{"formula": "V2Cr3", "sg": "I4/mmm", "case": "neutral vanadium-on-Cr antisite (14-fold site), 25-atom supercell", "xc": "SCAN", "near-Fermi-level density of states (DOS, window half-width ≈ 0.4 eV) [states/eV per atom]": 0.833}
{"formula": "Ti2Ni", "sg": "I4/mcm", "case": "V_Ni× center, 24-atom supercell", "xc": "DFT-PBEsol", "near-Fermi-level density of states (DOS, window half-width ≈ 0.4 eV) [states/eV per atom]": 1.531}